Calculated properties

When orthorhombic WMo2Te6 in Cmcm is calculated with DD-RSH-CAM with spin-orbit coupling, the calculated band gap Eg is 1.04 eV.
We ran DFT-r2SCAN on Zr6Pb3C4 in P-6m2 and found that its formation enthalpy is -0.81 eV per atom.
When pyrite-type copper diselenide is calculated with DFT-r2SCAN, the formation enthalpy is -0.13 eV per atom. Measurements on CuSe2 (phase not stated) find a formation enthalpy of -10.3 kcal/mol (298 K).
When trigonal InHf3S6 in P-31m is calculated with r2SCAN+rVV10, the cell volume per atom is 25.8 Å3/atom.
We ran DFT-r2SCAN on a (102) slab of tetragonal ZrAgH in P4/nmm and found that its work function Φ is 4.06 eV.
We ran r2SCAN+D4 on the (11-20) surface of HfMo6S14Cl12 in R-3m and found that its VBM depth below vacuum is 6.77 eV.
We ran DFT-r2SCAN on a (011) slab of monoclinic MgInAs in P21/m and found that its surface energy γ is 0.39 J/m2.
When H_i in cubic Sc3Al5O12 in Ia-3d is calculated with DFT-r2SCAN (remark: may include the filling of a band), the binding energy (BE) of one additional H atom is -2.57 eV.
We ran DFT-r2SCAN on the (11-20) surface of Ba2BiTaO6 in R-3 (another cut) (remark: may be polar) and found that its surface energy γ is 1.19 J/m2.
We ran DFT-r2SCAN on Bi6O8Te in R-3 and found that its ion-clamped dielectric constant (r²SCAN) is 6.34.
When monoclinic PdTi7Ge16O48 in P2 is calculated with DFT-HSE06, the formation enthalpy is -2.04 eV per atom.
When orthorhombic YThSi2 in Cmcm is calculated with DFT-r2SCAN, the density is 6.82 g/cm³, the energy above the convex hull of competing phases is -7 meV per atom, the E_coh per atom is 5.67 eV per atom and the density of states at the Fermi energy is 0.61 per eV per atom.
We ran r2SCAN+U on Ca7Mn8Si17O48 in P1 and found that its formation enthalpy is -2.94 eV per atom.
We ran HSEsol on KBaNbS4 in Pnma and found that its cell volume per atom is 28.2 Å3/atom.
We ran r2SCAN+U+rVV10 on triclinic copper chromate in P-1 and found that its shear modulus G is 26 GPa and its Young modulus is 62 GPa.
We ran DFT-HSE06 on Mg11Ga18S36 in P1 and found that its cell volume per atom is 23.6 Å3/atom.
We ran DFT-HSE06 on NaLi3Mg4Sb4O16 in I-42d and found that its calculated band gap Eg is 4.72 eV.
We ran r2SCAN+rVV10 on hexagonal gadolinium(III) oxide in P63mc and found that its density is 8.53 g/cm³, its energy above the convex hull of competing phases is 89 meV per atom and its E_coh per atom is 7.10 eV per atom. Experiment gives Gd2O3 (cubic, Ia-3) a density of 7.65 g/cm³ (theoretical density).
We ran r2SCAN+rVV10 on monoclinic CuGaGe2P4 in Pc and found that its bulk modulus B0 is 93 GPa.
When InP4O11 in P-1 is calculated with DFT-HSE06, the calculated band gap Eg is 3.32 eV.
When a (10-10) slab of hexagonal Cu3Ga2IrO6 in P63/mcm is calculated with DFT-r2SCAN (remark: with the H2O split), the E_ads (H2O, metal/metalloid ion site) is -1.02 eV and the CO adsorption energy minus H2O adsorption energy on a metal/metalloid cation is 0.54 eV.
When V3Ni10Ga in C2/m is calculated with DFT-r2SCAN (remark: the magnetic order is undecided), the magnetic moment per atom is 0.00 Bohr magnetons per atom.
When chalcopyrite-type zinc silicon diphosphide is calculated with G0W0@r2SCAN, the calculated difference between the direct and fundamental G0W0 band gaps without excitonic effects is 0.00 eV.
When monoclinic Hf2Ta2C3 in C2/m is calculated with DFT-r2SCAN, the formation enthalpy is -0.88 eV per atom.
We ran r2SCAN+rVV10 on triclinic Tl8Al4Si2Te3Se11 in P1 and found that its density is 6.09 g/cm³, its energy above the convex hull of competing phases is 43 meV per atom and its E_coh per atom is 3.51 eV per atom.
We ran DFT-r2SCAN on orthorhombic Cu2NiSn in Pmmn and found that its magnetic moment per atom is 0.00 Bohr magnetons per atom.
When tetragonal Fe17Pt2 in I4/mmm is calculated with DFT-r2SCAN, the bulk modulus B0 is 183 GPa.
When a (001) slab of orthorhombic SrY3Ge4 in Pmmn is calculated with DFT-r2SCAN, the surface energy γ is 0.34 J/m2.
We ran r2SCAN+rVV10 on a (10-1) slab of triclinic As15Te2S16Br15 in P1 and found that its surface energy γ is 0.20 J/m2.
We ran r2SCAN+U on trigonal Mn4Sb2O9 in P-3c1 and found that its formation enthalpy is -1.89 eV per atom.
We ran r2SCAN+rVV10 on CsTbTeI2 in Pnma and found that its electron density-of-states effective mass is 1.37 m_e, its density of states effective mass of holes mdh is 2.34 m_e, its minimum energy separation to the next conduction band for states near the CBM is 0.00 eV, its lightest principal electron mass is 0.32 m_e, its largest principal value of the conduction-band effective mass tensor is 9.26 m_e and its magnitude of the exchange splitting of the conduction band edge is 0.00 eV.
When a (100) slab of orthorhombic K4Ta5W10N20 in Amm2 is calculated with r2SCAN+rVV10, the surface energy γ is 0.81 J/m2.